At the r²SCAN+rVV10 level, orthorhombic Li3AuS2 (space group Ibam) shows a density of 4.64 g/cm3, a decomposition energy (negative if stable) of -4 meV/atom and an E_coh per atom of 3.63 eV atom⁻¹.